ordered Ba0.25Ca0.75Al2 in Cm, Zn-on-Al substitution (ZnAl) (site 2 of 4), substitution level 1/24 by DFT-r2SCAN => energy of substitution 0.18 eV